## TaGe2 (space group P3212), W atom occupying a Ta lattice site, 1 out of 9
vdW-DF3-opt2 results
remark: doubtful: it includes the strain energy of another functional's geometry
substitution energy: 1.10 eV

## Cu2Ni3Y (space group P6/mmm)
DFT-r2SCAN results
lattice constant a: 4.908 Å
lattice constant c: 3.924 Å

## Cu2BeSiSe4 (space group Amm2)
DFT (LDA) results
density of states within about 0.4 eV of the Fermi level: 0.193 states/eV per atom

## MgSnSb (space group P1), neutral Sn vacancy (site 2 of 2), 24-atom cell, from the pure elements
DFT-r2SCAN results
remark: doubtful
formation energy: 1.81 eV

## Sn3Mg4Ba2Ge (space group P-4m2), neutral Sn vacancy (4-fold site), 30-site supercell, all Δμ = 0 relative to the elemental phases
DFT-HSE06 results
remark: doubtful: it includes the strain energy of another functional's geometry
formation energy: 0.72 eV

## C40 CrSi2 (space group P6222), Mo atom occupying a Si lattice site, 1 out of 18
DFT-PBEsol results
calculated gap between filled and empty levels: 0.000 eV

## GaSrSi(11-20) surface (space group P-6m2), 4.2-Å-thick slab
r2SCAN+rVV10 results
work function: 3.49 eV

## NiMoB2, (001)-oriented slab, with a thickness of about 13 Å, orientation given in the ordered crystal's own axes
HSE12 results
work function: 4.67 eV

## Mg2SiO4 (space group P-3m1), Mo atom occupying a Si lattice site, 1 out of 6
DFT-HSE06 results
calculated gap between filled and empty levels: 2.916 eV
net spin moment of the cell: 2 μB
largest spin moment on one atom: 1.081 μB

## Ca2AgO6At (space group R3)
DFT-r2SCAN results
lattice constant a: 5.783 Å
lattice constant c: 14.85 Å

## hexagonal Sb2Te (space group P-3m1), P atom occupying a Sb lattice site (site 2 of 3), 1 out of 24
DFT-HSE06 results
density of states within about 0.4 eV of the Fermi level: 0.100 states/eV per atom

## Al2IrCr (space group Fm-3m)
BEEF-vdW results
remark: doubtful: it includes the strain energy of another functional's geometry
formation energy: -0.56 eV per atom

## Mo3Ta3Hf2C8 (space group P1), neutral Mo vacancy (site 1 of 3), simulation box of 32 atoms
DFT-HSE06 results
remark: doubtful: the cells may differ in a second way, such as a distortion that only some of them made, so their differences needn't come from the stated change
density of states within about 0.4 eV of the Fermi level: 0.232 states/eV per atom

## PdPtTi (space group Pnma), Mg atom occupying a Ti lattice site, 1 out of 8
DFT-PBEsol results
density of states within about 0.4 eV of the Fermi level: 0.594 states/eV per atom

## Cu4Ti3Si2 (space group P-62m)
DFT-r2SCAN results
formation energy: -0.45 eV per atom

## Fe2Pd5 (space group C2/c), (001) surface, 10.5 Å film
DFT-r2SCAN results
net magnetic moment: 1.17 μB per atom

## In2Te(100) surface (space group C2/m), 12.5-Å-thick slab
DFT-HSE06 results
remark: doubtful: it includes the strain energy of another functional's geometry
surface energy: 0.24 J/m²

## InPt2Mg (space group I4/mmm)
PET-OMat-S (machine-learned potential) results
bulk modulus: 135 GPa

## Hf2PbC (space group P63/mmc), N substituting for C, 1 in 8
DFT-r2SCAN results
density of states within about 0.4 eV of the Fermi level: 0.371 states/eV per atom

## CuPt (space group Pmc21)
DFT-HSE06 results
density of states within about 0.4 eV of the Fermi level: 0.444 states/eV per atom

## GaInF6(11-20) surface (space group R-3), 7.8-Å-thick slab
DFT (LDA) results
electron affinity: 6.77 eV

## MoSTe, W atom occupying a Mo lattice site (8-fold site) in a sheet, 1 out of 12
r2SCAN+rVV10 results
electron affinity: 4.05 eV

## Ba2ZnBi2 (space group C2/c), Hg substituting for Zn, 1 in 6
DFT-r2SCAN results
lattice constant a: 10.29 Å
lattice constant b: 14.49 Å
lattice constant c: 7.194 Å
mean distance from the doped site to its 4 nearest neighbours: 2.992 Å
change in volume per atom: 1.073 %

## CdI2 (space group R-3m), sheet, 4 layers
r2SCAN+D3(BJ) results
electron affinity: 3.81 eV